First-principles data

With RPBE, we obtain for rhenium diffusion along the Σ5 (210)[001] symmetric tilt grain boundary in fcc rhodium (remark: the same calculation in r2SCAN missed its lab check) a migration barrier of the pair of substitutional Re and a vacancy on Rh sites (along [001]) of 1.50 eV, a migration barrier of the pair of substitutional Re and a vacancy on Rh sites (along [1-20]) of 1.51 eV, a migration barrier of the Re interstitial or interstitialcy (along [001]) of 0.96 eV and a migration barrier of the Re interstitial or interstitialcy (along [1-20]) of 1.29 eV.